Calculated properties

* Se1 Ta2 in P4/nmm, #129, +3% biaxial strain in the (001) plane: SCAN+rVV10 density of states within about 0.2 eV of the Fermi level 0.487 states/eV per atom, energy relative to the unstrained cell 35.15 meV/atom, mean in-plane stress, positive in tension 9.965 GPa
* Co2 Ge1 Zn2 in P-3m1, #164: HISS (remark: without LO-TO splitting) highest zone-center phonon frequency 297 cm⁻¹
* ZrTi2Pd in P4/mmm: EAM (force field) (remark: doubtful: it relaxed to a cell whose proportions differ from the given one's by over 8%) elastic constant C44 68.94 GPa, Poisson's ratio (Hill average) 0.403, longitudinal speed of sound in a polycrystal 5.045 km/s, transverse speed of sound in a polycrystal 2.038 km/s, elastic Debye temperature 259.8 K
* Ag2 Ba1 Se2 in I4_1/amd, #141: DFT (PBEsol) (remark: without LO-TO splitting) highest zone-center phonon frequency 248 cm⁻¹
* Hf1 Rh3 Ti2 in P4/mmm, #123: DFT (r2SCAN) density of states within about 0.2 eV of the Fermi level 0.834 states/eV per atom, Drude plasma energy (mean over directions) 3.798 eV, Drude plasma energy (in the basal plane) 4.242 eV, Drude plasma energy (along c) 2.699 eV, resistivity times mean free path, ρλ (mean over directions) 12.60 10⁻¹⁶ Ω m², resistivity times mean free path, ρλ (in the basal plane) 10.51 10⁻¹⁶ Ω m²
* nickel monogermanide (NiGe) in Pmmn, #59: PET-MAD-S 1.6 (machine-learned potential) (remark: without LO-TO splitting) highest zone-center phonon frequency 257 cm⁻¹
* Ca1 Ge1 O8 P2 in C2/m, #12, on the lattice of CaSnP2O8: TPSSh calculated band gap 4.90 eV
* Br1 Cl3 Cs2 I2 Pb2 in Amm2, #38: BEEF-vdW calculated band gap 2.03 eV
* In2 S2 Te1 in R3m, #160: rVV10 volume 26.1 Å³ per atom
* Ni1 O3 Pb1 in R-3, #148: DFT (r2SCAN) volume 15.3 Å³ per atom
* Si1 Ti1 Zn2 in P4/mmm, #123: DFT (PBEsol) resistivity times mean free path, ρλ (mean over directions) 14.23 10⁻¹⁶ Ω m², resistivity times mean free path, ρλ (in the basal plane) 12.70 10⁻¹⁶ Ω m², resistivity times mean free path, ρλ (along c) 18.76 10⁻¹⁶ Ω m², Poisson's ratio (Hill average) 0.241, longitudinal speed of sound in a polycrystal 6.200 km/s, transverse speed of sound in a polycrystal 3.622 km/s
* As2 Ge1 Sc1 Si1 Zr1 in Pmm2, #25: DFT (LDA) density of states within about 0.4 eV of the Fermi level 0.529 states/eV per atom